DFT results

1. bcc SF6 [Im-3m], at 6 GPa: HSE06+D3 calculated minimum vertical band gap 9.527 eV
2. ordered In0.2Ga0.8P [Cm]: GFN1-xTB (tight binding) incompressibility 71 GPa
3. VPt3 [Pm-3m], at 1.5 GPa: r²SCAN calculated energy gap 0.00 eV
4. Ta2Nb2Ni5 [Immm]: PET-OMat-S (machine-learned potential) incompressibility 193 GPa